First-principles data

* a-Si3N4 with 4.3 NH2/nm² and 4.3 NH/nm², RuO4 adsorbed on a full inhibitor layer of benzotriazole (bound by benzotriazole + NH2* → C6H4N3* + NH3; 3.4 per nm²), 1.16 nm² cell: rev-vdW-DF2//r2SCAN+rVV10 (remark: not checked against measurements; one patch of a glass that a learned potential made; the slab has a lower form) molecular adsorption energy (negative if bound) -0.52 eV
* a-Al2O3 slab with 7.2 surface OH per nm², 3-hexyne adsorbed, 1.11 nm² cell: optB88-vdW//r2SCAN+rVV10 (remark: not checked against measurements; includes a surface proton's move; one patch of a glass that a learned potential made; the slab has a lower form) molecular adsorption energy (negative if bound) -0.90 eV
* a-SiO2 slab with 4.1 surface OH per nm², MoO2Cl2 adsorbed on a full inhibitor layer of tris(dimethylamino)(methyl)silane (bound by SiMe(NMe2)3 + H* → SiC5H15N2* + C2H7N; 1.4 per nm²), less one molecule per cell,, 1.45 nm² cell: HSE06-D3(BJ)//r2SCAN+rVV10 (remark: not checked against measurements; one patch of a glass that a learned potential made; the slab has a lower form) molecular adsorption energy (negative if bound) -0.97 eV
* bare (0001) face of ruthenium, tricarbonyl(trimethylenemethane)ruthenium adsorbed on a full inhibitor layer of pentanenitrile (bound by BuCN → C5H8N* + ½ H2; 2.5 per nm²), 1.57 nm² cell: optB88-vdW//r2SCAN+rVV10 (remark: not checked against measurements) molecular adsorption energy (negative if bound) -0.85 eV
* bare (110) face of tungsten, MoCl5 adsorbed on a full inhibitor layer of benzotriazole (bound by benzotriazole → C6H5N3*; 2.0 per nm²), less one molecule per cell,, 1.48 nm² cell: rev-vdW-DF2//r2SCAN+rVV10 (remark: not checked against measurements) molecular adsorption energy (negative if bound) -6.20 eV
* clean TiN(100), diethyl disulfide adsorbed, 1.16 nm² cell: r2SCAN+rVV10 (remark: not checked against measurements) molecular adsorption energy (negative if bound) -1.08 eV